Simulation summary

ordered Hf0.5Zr0.5C [P-6m2, no. 187]
functional: SOGGA
formation energy: -0.87 eV/atom

Ti2MgSrN4 [P4mm, no. 99]
functional: WC
remark: doubtful: it includes the strain energy of another functional's geometry
formation energy: -1.53 eV/atom

GaInSc2N4 [Pm, no. 6]
functional: WC
remark: doubtful: it includes the strain energy of another functional's geometry
energy relative to the Amm2 order: -16.75 meV/atom

MgIr2Pb2 [Pmmn]
functional: PET-MAD-S 1.6 (machine-learned potential)
formation energy: -0.02 eV/atom